Computed values

AuPS4 (I-4) was studied in PET-OMAD-S (machine-learned potential) (remark: doubtful: it relaxed to a cell whose proportions differ from the given one's by over 8%), where its elastic constant C44 equals 21.09 GPa, its Poisson's ratio (Hill average) equals 0.226, its longitudinal speed of sound in a polycrystal equals 3.220 km/s, its transverse speed of sound in a polycrystal equals 1.915 km/s and its elastic Debye temperature equals 227.0 K.
Mo3IrCuAl3 (P3m1) was studied in PET-MAD-S 1.6 (machine-learned potential), where its elastic constant C44 equals 58.56 GPa.
Within SevenNet-0 (machine-learned potential), Sc2Al2C2Ge (R3m) is found to have an elastic constant C44 of 30.93 GPa.
Within SevenNet-l3i5 (machine-learned potential), Li2NbAsO6 (R-3) is found to have an elastic constant C44 of 118.0 GPa, a Poisson's ratio (Hill average) of 0.236, a longitudinal speed of sound in a polycrystal of 8.132 km/s, a transverse speed of sound in a polycrystal of 4.783 km/s and an elastic Debye temperature of 732.4 K.
Within PET-OMAD-S (machine-learned potential), Sn2PbSeTe2 (P-3m1) is found to have an elastic constant C44 of 43.30 GPa.
Within PET-OMAD-S+D3(BJ) (machine-learned potential), indium monosulfide (P63/mmc) is found to have an elastic constant C44 of 10.73 GPa and a Poisson's ratio (Hill average) of 0.283.
ZrTa2N3 (zirconium tantalum nitride) (I4/mmm) was studied in MACE-MPA-0 (machine-learned potential), where its elastic constant C44 equals 77.72 GPa, its Poisson's ratio (Hill average) equals 0.356, its longitudinal speed of sound in a polycrystal equals 6.391 km/s, its transverse speed of sound in a polycrystal equals 3.024 km/s and its elastic Debye temperature equals 448.9 K.
Within PET-MAD-S 1.6 (machine-learned potential), HfTiWN3 (hafnium titanium tungsten nitride) (P3m1) (remark: doubtful: it relaxed to a cell whose proportions differ from the given one's by over 8%) is found to have an elastic constant C44 of 155.2 GPa, a Poisson's ratio (Hill average) of 0.356, a longitudinal speed of sound in a polycrystal of 5.107 km/s, a transverse speed of sound in a polycrystal of 2.412 km/s and an elastic Debye temperature of 369.1 K.
Ba2PbHf3O9 (barium lead hafnium oxide) (P4/mmm) was studied in MACE-MPA-0 (machine-learned potential), where its elastic constant C44 equals 83.31 GPa, its Poisson's ratio (Hill average) equals 0.265, its longitudinal speed of sound in a polycrystal equals 5.745 km/s, its transverse speed of sound in a polycrystal equals 3.248 km/s and its elastic Debye temperature equals 439.0 K.
magnesium germanium nitride (P3m1) was studied in PBE, where its elastic constant C44 equals 54.83 GPa, its Poisson's ratio (Hill average) equals 0.268, its longitudinal speed of sound in a polycrystal equals 7.234 km/s, its transverse speed of sound in a polycrystal equals 4.070 km/s and its elastic Debye temperature equals 583.6 K.
Within PBEsol+D3(BJ), wurtzite indium arsenide is found to have an elastic constant C44 of 21.06 GPa, a Poisson's ratio (Hill average) of 0.313, a Vickers hardness (empirical estimate) of 3.844 GPa, a longitudinal speed of sound in a polycrystal of 4.066 km/s, a transverse speed of sound in a polycrystal of 2.121 km/s and an elastic Debye temperature of 233.1 K. Experimentally, InAs (F-43m) has a Poisson's ratio of 0.3, a longitudinal speed of sound of 4.35 km/s and a transverse speed of sound of 2.35 km/s. Experimentally, InAs (sphalerite, F-43m) has a Vickers hardness of 3.3 GPa and a Debye temperature of 249 K.
In3GaSe4 (indium gallium selenide) (P3m1) was studied in PET-OMat-S+D3(BJ) (machine-learned potential), where its elastic constant C44 equals 6.58 GPa and its Poisson's ratio (Hill average) equals 0.297.
Ca6Sb3Br2Cl (P31m) was studied in PET-OMAD-S (machine-learned potential), where its elastic constant C44 equals 3.67 GPa, its Poisson's ratio (Hill average) equals 0.370, its longitudinal speed of sound in a polycrystal equals 3.563 km/s, its transverse speed of sound in a polycrystal equals 1.617 km/s and its elastic Debye temperature equals 167.4 K.
Within MACE-MPA-0 (machine-learned potential), HgZnSTe (R3m) is found to have an elastic constant C44 of 12.05 GPa, a Poisson's ratio (Hill average) of 0.355, a longitudinal speed of sound in a polycrystal of 2.926 km/s, a transverse speed of sound in a polycrystal of 1.389 km/s and an elastic Debye temperature of 152.7 K.
In2GaNAs2 (P3m1) was studied in PET-OMat-S (machine-learned potential), where its elastic constant C44 equals 21.66 GPa.
Within PET-OMat-S (machine-learned potential), the Ti-Ta-Nb-Ru compound Ti3TaNb4Ru8 (P4mm) is found to have an elastic constant C44 of 75.96 GPa, a Poisson's ratio (Hill average) of 0.342, a longitudinal speed of sound in a polycrystal of 5.625 km/s, a transverse speed of sound in a polycrystal of 2.759 km/s and an elastic Debye temperature of 369.7 K.